Calculated properties

| compound | space group | system | method | result |
|---|---|---|---|---|
| InAu<sub>2</sub>BiSb<sub>2</sub> | R3m | - | PET-OMat-S (machine-learned potential) | atomic volume 27.2 Å³/atom |
| ordered In<sub>0.5</sub>Ga<sub>0.5</sub>Se | R3m | - | PBE+D3(BJ) | bulk elastic modulus 29 GPa |
| (010) FeCo<sub>2</sub>Pt surface | C2/m | 6.4-Å-thick slab | DFT (LDA) | magnetic moment 1.63 μB/atom |
| (10-10) Mg<sub>2</sub>SnS<sub>3</sub> surface | P-3m1 | 16.4-Å-thick slab | DFT-r2SCAN | conduction band minimum below the vacuum level 2.88 eV |